{"compound": "cubic Pd3BaS", "space_group": "Pm-3m, #221", "method": "r2SCAN", "formation energy [eV per atom]": -0.69}
{"compound": "monoclinic ScH2Br", "space_group": "P2_1/m, #11", "method": "r2SCAN", "formation energy [eV per atom]": -0.98}
{"compound": "tetragonal NiMg5Cu2O8", "space_group": "P4/mmm, #123", "method": "r²SCAN+U", "formation energy [eV per atom]": -2.23}
{"compound": "monoclinic NbTaTi2HfC4N", "space_group": "Cm, #8", "method": "r2SCAN", "formation energy [eV per atom]": -1.06}
{"compound": "tetragonal Cu2SrBaTeSeF2", "space_group": "P4/nmm, #129", "method": "HSE06", "formation energy [eV per atom]": -2.17}
{"compound": "orthorhombic TaBe2N3", "space_group": "Cmc2_1, #36", "method": "r2SCAN", "formation energy [eV per atom]": -1.16}
{"compound": "orthorhombic Al2BaC2", "space_group": "Amm2, #38", "method": "r2SCAN", "formation energy [eV per atom]": -0.17}
{"compound": "orthorhombic NbTiInO5", "space_group": "Pnma, #62", "system": "spin polarization neglected", "method": "r2SCAN", "formation energy [eV per atom]": -2.65}
{"compound": "CsTi3O6", "space_group": "Immm", "method": "r²SCAN+rVV10", "formation energy [eV per atom]": -3.17}
{"compound": "orthorhombic In2Ba2O5", "space_group": "Pbam, #55", "method": "r²SCAN+U", "formation energy [eV per atom]": -2.38}
{"compound": "tetragonal Ti2Ba14Cs2O17", "space_group": "P4/nmm, #129", "method": "r²SCAN+rVV10", "formation energy [eV per atom]": -2.77}
{"compound": "ScOF", "space_group": "Pmmn", "method": "r²SCAN+rVV10", "formation energy [eV per atom]": -4.07}
{"compound": "rhombohedral Ni4KO8", "space_group": "R-3m, #166", "method": "r²SCAN+U+rVV10", "formation energy [eV per atom]": -0.94}
{"compound": "monoclinic AuAgSe2", "space_group": "C2/m, #12", "method": "r²SCAN+rVV10", "formation energy [eV per atom]": -0.11}
{"compound": "trigonal CdMgLi4As2Te", "space_group": "P3m1, #156", "method": "r²SCAN+rVV10", "formation energy [eV per atom]": -0.86}
{"compound": "tetragonal RuZr2ThBa24O32", "space_group": "P4/mmm, #123", "method": "r²SCANh", "formation energy [eV per atom]": -2.86}
{"compound": "orthorhombic AgTmS2", "space_group": "Pnma, #62", "method": "r2SCAN", "formation energy [eV per atom]": -1.57}
{"compound": "Sc6Ti20WC26", "space_group": "Imm2", "method": "r2SCAN", "formation energy [eV per atom]": -0.85}
{"compound": "RbYPt4", "space_group": "R-3m", "method": "PBEsol", "formation energy [eV per atom]": -0.61}
{"compound": "rhombohedral ordered Na1.5Li0.5Mo3Se4", "space_group": "R-3, #148", "method": "r2SCAN", "formation energy [eV per atom]": -0.82}
{"compound": "Lu8O11", "space_group": "P1", "method": "r2SCAN", "formation energy [eV per atom]": -3.69}
{"compound": "trigonal BaPbSb2P6O23", "space_group": "P3, #143", "method": "r²SCAN+rVV10", "formation energy [eV per atom]": -2.16}
{"compound": "orthorhombic Be2Ta3Si", "space_group": "Cmcm, #63", "method": "LDA", "formation energy [eV per atom]": -0.47}
{"compound": "orthorhombic SrBaSF2", "space_group": "Amm2, #38", "method": "r2SCAN", "formation energy [eV per atom]": -3.45}
{"compound": "monoclinic ordered InSb0.25As0.75", "space_group": "P2_1/m, #11", "method": "r²SCAN+rVV10", "formation energy [eV per atom]": -0.24}
{"compound": "trigonal Mg3Li15N7", "space_group": "P3m1, #156", "method": "r2SCAN", "formation energy [eV per atom]": -0.55}
{"compound": "double perovskite OsNiLa2O6", "method": "r2SCAN", "formation energy [eV per atom]": -2.46}
{"compound": "monoclinic MnCaP4O12", "space_group": "C2/c, #15", "method": "r²SCAN+U", "formation energy [eV per atom]": -2.62}
{"compound": "monoclinic TlCuSO5H", "space_group": "P2_1/m, #11", "method": "r²SCAN+U+rVV10", "formation energy [eV per atom]": -1.29}
{"compound": "orthorhombic Ce4BaO6", "space_group": "Cmcm, #63", "method": "PBEsol", "formation energy [eV per atom]": -3.02}
{"compound": "hexagonal BeZn3Te4", "space_group": "P6_3mc, #186", "method": "r²SCAN+rVV10", "formation energy [eV per atom]": -0.50}
{"compound": "orthorhombic AlAgLi4As2Se", "space_group": "Cccm, #66", "method": "HSE06", "formation energy [eV per atom]": -0.84}